| crystal | symmetry | system | functional | remark | result |
|---|---|---|---|---|---|
| gaseous GaEt3⁻ | - | doublet, anion of: triethylgallium (TEGa) | ωB97X-D3(BJ) | the ion is at best metastable | zero-point energy 5.227 eV |
| elementary step CH3CH(CH3)N* + * → CH3C(CH3)N* + H* on Cu(111) | - | - | harmonic transition-state theory on r2SCAN+rVV10//rev-vdW-DF2 | the same calculation in rev-vdW-DF2 missed its lab check on barriers | log10 k_fwd (s⁻¹) at 200 °C 5.4; log10 k_fwd (s⁻¹) at 300 °C 6.8; log10 k_fwd (s⁻¹) at 400 °C 7.8; log10 of the reverse rate constant in s⁻¹ at 300 °C, per site at unit coverages 3.0 |
| stepped W(110) surface with a single Cu adatom at a close-packed step | - | - | transition-state theory on PBEsol with r2SCAN+rVV10's prefactor | the same calculation in r2SCAN+rVV10 missed its lab check on barriers | step-edge diffusion hop rate per path along the lower side of the step at 25 °C 930000 s⁻¹; step-edge diffusion hop rate per path along the lower side of the step at 100 °C 1.9e+07 s⁻¹; step-edge diffusion hop rate per path along the lower side of the step at 250 °C 5.7e+08 s⁻¹; step-edge diffusion hop rate per path along the lower side of the step at 400 °C 3.8e+09 s⁻¹ |
| monoclinic Hf0.5Zr0.5O2 (P21/c) | - | polar-phase (011) in-plane lattice, ε_∥ = 0%, this phase in its lowest-energy epitaxial orientation, single quasirandom Hf16Zr16O64 supercell | r2SCAN+rVV10 | not checked against measurements | minimum pseudocubic lattice parameter 5.098 angstrom; intermediate-length cell edge in the pseudocubic setting 5.250 angstrom; largest of the three pseudocubic cell lengths 5.400 angstrom |
| surface dissociation step CH3CH(CH3)NCHCHNH* + * → CH3CH(CH3)NCHCHN* + H* on Ni/Si-terminated NiSi(111) | - | - | harmonic transition-state theory on rev-vdW-DF2 | this method missed its lab check on barriers; the surface itself rearranges | log10 k_fwd (s⁻¹) at 200 °C 2.3; log10 k_fwd (s⁻¹) at 300 °C 4.4; log10 k_fwd (s⁻¹) at 400 °C 5.9 |
| gas-phase electron-impact dissociative ionization e + TiCl3(OH) → TiCl2(OH)⁺ + Cl + 2e | - | - | PBE0-D3(BJ)//ωB97X-D3(BJ) | not checked against measurements | thermochemical reaction threshold ΔE(0 K) 12.37 eV |
| pristine monoclinic HfO2(-111) | - | O atom (in HO2; bonded to O, and to 2 Hf of the surface) of reacted H2O2 (split into HO2 (on Hf) and H (on O)), 0.76 nm⁻² coverage | r2SCAN ΔSCF on r2SCAN+rVV10 geometries | not checked against measurements; other products may be lower; less sure, as electrons probably drifted into a level that the hole pulls down | O 1s XPS chemical shift vs. O bonded to both H and O in the free H2O2 molecule -3.51 eV; final-state (screening) part of the O 1s shift (relative to O bonded to H and O in gaseous H2O2) -3.19 eV |
| O atom loss from gaseous PtOCl2 to form PtCl2 | - | - | B2GP-PLYP-D3(BJ)//ωB97X-D3(BJ) | not checked against measurements; a ground state's spin is unsure | bond dissociation energy (BDE) at 0 K 2.58 eV |
| H-passivated GaN(000-1) | - | reaction H(g) + H* → H2(g) (abstraction by a radical) at a surface N atom, H on 3 of every 4 surface atoms, 1.05 nm² slab cell | transition-state theory on rev-vdW-DF2//r2SCAN+rVV10 | r2SCAN+rVV10 missed its lab check on barriers | common logarithm of the barrier-crossing frequency per free site, in s⁻¹, from the gas at 1 Torr and 700 °C 5.5 |
| a Ge dangling bond (backed by two Ge and one O) near the interface of GeO2 on Ge(001) | - | 0.9 Å into the Ge from interface 1, total charge +1, reaction: Ge-H + H in a bond of the channel → bare Ge + H2 | HSE06 + transition-state theory with a kT/h prefactor | one path at one site in one model; more than one step, with one saddle converged; not checked against measurements | log10(k_forward [s⁻¹]), ZPE included, at 125 °C -2.0; log10(k_forward [s⁻¹]), ZPE included, at 400 °C 4.3; log10 of the backward rate constant in s⁻¹, including ZPE correction, at 125 °C -1.4; log10 of the backward rate constant in s⁻¹, including ZPE correction, at 400 °C 4.7 |
| La_Hf in an amorphous-HfO2 stack between W(110) electrodes carrying 6.2×10¹⁴ additional O per cm² | - | N = 8.8×10¹³ cm⁻², a-HfO2 site coordinated to 7 O, 9.1 Å from the electrode's outermost plane at interface 2 | LAK | one site in one model | defect charge state with E_F aligned to the electrode Fermi level -1 e; number of electrons transferred from the defect to the electrode (Bader) -0.41; atoms-in-molecules (AIM) net charge on the lanthanum atom 2.17 e |
| amorphous Al2O3 on bixbyite In2O3(001) | - | In atom (bonded to 6 O at 2.12 to 2.24 Å; 5.9 Å into the bixbyite In2O3 from the interface) in a stack | r2SCAN ΔSCF on HSE06 geometries | atoms' shifts narrowly missed their lab check; one small model of the interface | core-level In 3d binding-energy shift (relative to the mean line inside the bixbyite In2O3) 0.04 eV |
| amorphous Ga2O3 | - | Ga atom (neighbours O at 1.83, 1.86, 1.88 and 1.95 Å; nearest metal Ga at 3.00 Å; 1.92 Å from the defect) at an O vacancy (charge +2; the missing O was bonded to 4 Ga; nearest metals Ga at 1.9 Å, Ga at 2.1 Å, Ga at 2.4 Å, Ga at 2.6 Å and Ga at 3.1 Å) | r2SCAN ΔSCF | not checked against measurements; a learned potential made the glass; without the cell's charged background, about 0.2 eV higher per unit of positive charge | E_B(Ga 2p) − ⟨E_B(Ga 2p, defect-free film)⟩ 0.41 eV |
| InGaZnO4 (amorphous, quench rate = 3 K/ps) | - | Ga atom (with a share of the trapped electrons; neighbours O at 1.86, 1.90 and 1.97 Å; nearest metal In at 2.72 Å; 3.58 Å from the defect) at interstitial H (charge -1; as a hydroxyl; nearest metals Ga at 2.6 Å, Ga at 2.6 Å, Zn at 3.1 Å, Zn at 3.1 Å and Zn at 3.2 Å) | LAK on r2SCAN geometries | such values missed their lab check; a learned potential made the glass; metals trap two of the electrons, and in HSE06 such forms are almost never as stable as charge +1; includes a lasting rearrangement of the glass | gallium-71 quadrupolar coupling C_Q -18.3 MHz; EFG asymmetry parameter η 0.42 |
| Al at the Cu(111)/Ta2N(0001) coincidence interface (trigonal Ta2N, Ta-terminated) | - | area per solute 0.72 nm², supercell with 13:9 surface cells, rotation angle 13.9°, in-plane strains in Ta2N of -1.2% and -1.2% | r²SCAN | not checked against measurements; an idealized interface, with no sites tried inside the Ta2N | lowest segregation energy, referenced to a substitutional site in bulk Cu (negative values favour segregation) -0.11 eV |
| Ru | P63/mmc | free-standing 1.07 nm thick (0001) film, 5 atomic layers, with 7.9 N atoms/nm² adsorbed in an ordered layer on the top face, 300 K, current along [1-100] | r²SCAN | not checked against measurements | ballistic conductance per unit width for a Fermi level shift of -0.2 eV 17.4 G₀/nm; ballistic conductance per unit width for a Fermi level shift of -0.1 eV 17.9 G₀/nm; ballistic conductance per unit width for a Fermi level shift of +0.1 eV 18.4 G₀/nm; ballistic conductance per unit width for a Fermi level shift of +0.2 eV 18.9 G₀/nm |